At the PBEsol level, RuOs3Al4 (Im-3m) shows a computed electronic band gap of 0.00 eV.
According to HSE06, zinc-blende cadmium selenide has a computed electronic band gap of 1.23 eV. In the lab, it shows a band gap of 1.7 eV (zincblende, 300 K).